| formula | space group | method | result |
|---|---|---|---|
| Lu5Ir2 | C2/c | r2SCAN+rVV10 | transport spin polarisation Pt (negative for minority spin) 0.0 %; vF (rms) 1.96 10⁵ m/s; lowest intraband plasma frequency over all polarization directions 1.45 eV; resistivity–mean free path product 32.8 10⁻¹⁶ Ω m²; resistivity × electron MFP, best axis 28.6 10⁻¹⁶ Ω m²; resistivity–mean free path product along the least favorable axis 46.2 10⁻¹⁶ Ω m² |
| AsIrNb | Pnma | GGA-PBE | mean atomic volume 15.9 Å3/atom |
| C₂TaV | R3̄m | GGA-PBEsol | calculated density 10.74 g/cm^3; Fermi-level density of states 0.39 per eV per atom |
| BIrTh | P2₁3 | r2SCAN meta-GGA | formation energy per atom -0.69 eV per atom |